Calculated properties

Si(100)-(2×1), with one H on each dimer atom, gain peak (mostly the C-H stretch of CH2 bonded to C and N) in the infrared difference spectrum (after less before, reacting groups only, field normal to the surface, 20 cm-1 line width) of the step Si-H* + Hf(NEtMe)4 → Si-Hf(NEtMe)3* + HNEtMe, 1.2 nm² cell
functional: r²SCAN+rVV10
remark: the product may have lower forms
harm. freq.: 2949 1/cm

Ru(0001) with 0.25 ML of O in hcp hollows, (2×2), band of the up-and-down vibration of H bonded to three Ru (one mode per cell) at the reacting site after the step RuCp2 → C10H9Ru* + H* (RuCp2 dissociates at a C-H bond of a ring), slab model with a cell area of 1.0 nm²
functional: rev-vdW-DF2
remark: such values missed their lab check in r2SCAN+rVV10; the product may have lower forms
harm. freq.: 1184 1/cm

hexagonal GeO2, H interstitial next to N substituting for O, charge 0, C1 symmetry, local vibrational mode: the 2nd highest of 3, a bend or wag of H across its bond to N
functional: HSE06 at r²SCAN's lattice
harm. freq.: 1247 1/cm

uncovered (111) face of iridium, band of the skeletal bend at C bonded to three C and Pt (mixed with the skeletal bend at CH bonded to two C, Ir and Pt; Ir-C stretch of CH2 bonded to C and Ir; the 2nd highest in wavenumber of 3 such; one mode per cell) at the reacting site after the step Pt(MeCp)Me3 → C9H15Pt* + H* (Pt(MeCp)Me3 dissociates at a C-H bond of the ring's methyl), slab model with a cell area of 1.0 nm²
functional: PBEsol
remark: such values missed their lab check in r2SCAN+rVV10; the product may have lower forms
harm. freq.: 568 1/cm

GaAs, O substituting for As, charge +1, C3v symmetry, local vibrational mode: the highest of 2, 2-fold degenerate
functional: r2SCAN
harm. freq.: 394 1/cm
harmonic wavenumber for a supercell of 64 lattice sites with single-k-point sampling: 395 1/cm
harmonic vibrational frequency with ¹⁸O substituted for ¹⁶O at the defect O atom: 373 1/cm

sphalerite-type ZnS(110) with a 2:1 mix of molecular and dissociated (SH + H) H2S, totaling one molecule per surface Zn, band of the torsion of SH2 bonded to Zn (one mode per cell) at the reacting site before the step S-H* + HfCl4 → S-HfCl3* + HCl, slab model with a cell area of 1.2 nm²
functional: PBEsol
harm. freq.: 372 1/cm

cubic Y2O3 in Ia-3, Si substituting for Y next to F substituting for O, charge -2, C1 symmetry, local vibrational mode: the 2nd highest of 2 found about its light atoms, mainly a stretch of O-Si
functional: PBEsol at r²SCAN's lattice
remark: its lab check passed, but had no case like this; the structure may be metastable in r2SCAN; may lie within the host's longitudinal optical band
harm. freq.: 608 1/cm

O-covered Mo(110) (2×1, 0.5 ML, threefold hollows), band of the bend of SH bonded to three Mo (the lower in wavenumber of 2 such; one mode per cell) at the reacting site after the step H2S → SH* + H* (H2S dissociates at a bond to H), slab model with a cell area of 1.1 nm²
functional: rev-vdW-DF2
remark: such values missed their lab check in r2SCAN+rVV10; the product may have lower forms
harm. freq.: 467 1/cm

uncovered (111) face of aluminum, band of the antisymmetric C-H stretch of CH3 bonded to Al (2 modes per cell) at the reacting site after the step SiMe3* → SiMe2* + Me* (earlier: SiMe3(NMe2) dissociates at its bond to NMe2), slab model with a cell area of 1.1 nm²
functional: PBEsol
remark: such values missed their lab check in r2SCAN+rVV10; the product may have lower forms
harmonic freq. (intensity-weighted avg.): 3013 1/cm

2H-MoS2, Ti substituting for Mo next to O substituting for S, 2H polytype, at the measured lattice, charge -1, Cs symmetry, local vibrational mode: the highest of 3
functional: PBEsol
harm. freq.: 543 1/cm

amorphous SiO2 with a surface OH density of 4.1 nm⁻², gain peak (mostly the antisymmetric deformation of CH3 bonded to O) in the infrared difference spectrum (after less before, reacting groups only, field normal to the surface, 20 cm-1 line width) of the step O-H* + O-Hf(OMe)3* → (O)2Hf(OMe)2* + MeOH (earlier: Hf(OMe)4 monomer binds at O-H and loses OMe as MeOH), slab model with a cell area of 1.5 nm²
functional: r²SCAN+rVV10
remark: such values missed their lab check in r2SCAN+rVV10; one small patch, and a learned potential made the glass; the product may have lower forms
harm. freq.: 1502 1/cm

GaN, vacancy on the N sublattice next to P substituting for N, charge +3, Cs symmetry, local vibrational mode: the highest of 3, in a phonon gap
functional: r2SCAN
remark: its lab check passed, but had no case like this
harm. freq.: 513 1/cm

bromellite (BeO), B substituting for Be next to B substituting for Be, charge 0, C1 symmetry, local vibrational mode: the 2nd highest of 2, shared by the defect's B and B
functional: r2SCAN
remark: its lab check passed, but had no case like this; may lie within the host's longitudinal optical band
harm. freq.: 1102 1/cm
harmonic vibrational wavenumber after ¹¹B → ¹⁰B substitution at both B sites of the defect: 1135 1/cm

hexagonal La2O3, Hf substituting for La next to Al substituting for La, charge -1, C1 symmetry, local vibrational mode: the 2nd highest of 4 found about its light atoms
functional: RPBE at r²SCAN's lattice
remark: its lab check passed, but had no case like this
harm. freq.: 667 1/cm

InP, Sn substituting for In next to a P antisite on the In site, charge +1, Cs symmetry, local vibrational mode: the 2nd highest of 11
functional: PBEsol at r²SCAN's lattice
harmonic wavenumber for a supercell of 64 lattice sites with single-k-point sampling: 386 1/cm

amorphous InGaZnO4 with a surface OH density of 6.9 nm⁻², band of the Ga-O stretch of O bonded to Ga and Si (mixed with the antisymmetric Si-Cl stretch of Cl bonded to Si; Si-Cl stretch of Cl bonded to Si; one mode per cell) at the reacting site after the step O-H* + Si2Cl6 → O-Si(SiCl3)Cl2* + HCl (SiCl3 = trichlorosilyl), slab model with a cell area of 1.2 nm²
functional: rev-vdW-DF2
remark: such values missed their lab check in r2SCAN+rVV10; one small patch, and a learned potential made the glass; the product may have lower forms
harm. freq.: 560 1/cm